{"compound": "[Sn(H2PO4)2(H2O)]⁰(aq)", "system": "distorted trigonal pyramidal, singlet, ligand bound by 2 phosphoryl O, protonated at phosphoryl O ×4; ligand, in any protonation state: phosphate", "method": "ωB97M-V/SMD//B3LYP-D4 with no outer waters", "minimum Wiberg bond order for Sn–O(P) bonds to the ligand": 0.47, "highest Wiberg bond order from Sn to the ligand's phosphoryl O": 0.48, "Sn–O(water) Wiberg bond order": 0.34}